Within r2SCAN+rVV10, the band of the Si-O stretch of OH bonded to Si (mixed with the bend of OH bonded to Si; motion of the slab's own bonds; 7 modes per cell) at the reacting site after the step O-MoOCl3* + NH3 → O-MoOCl2(NH2)* + HCl (earlier: MoOCl4 binds at O-H and loses Cl as HCl) on α-cristobalite SiO2(101) with 4.9 single silanols per nm² (1.6 nm² cell) (remark: not checked against measurements; the product may have lower forms) is found to have an IIR per cell (E ⊥ surface) of 300 km/mol.